Calculated properties

A neutral vacant niobium site (VNb) in AlBNb$_{4}$ in P4/mcc (24-atom simulation cell, with respect to the elemental phases) was studied in LDA (remark: doubtful: it includes the strain energy of another functional's geometry), where its formation energy equals 4.36 eV.
Rh21NiPt2 in Immm was studied in r2SCAN, where its total magnetic moment per atom equals 0.16 μ_B/atom.
Substitutional scandium on the zirconium site (ScZr) (site 1 of 3) in C$_{7}$TiZr$_{6}$ in C2/m (sublattice concentration 1/18) was studied in r2SCAN+SOC, where its density of states within about 0.4 eV of the Fermi energy equals 0.157 states/eV per atom.
Within HSE06, the BeTe$_{3}$Zn$_{2}$(11$\bar{2}$0) surface in P3m1 (8.4 Å thick film) is found to have a computed smallest direct gap of 2.969 eV.